formula, symmetry, case, functional, D(E) averaged from about 0.4 eV below to about 0.4 eV above EF [states/eV per atom]
ScPd₂Pb intermetallic, Fm3̄m, "Bi-on-Pb substitution, 25% Bi", HSE, 0.329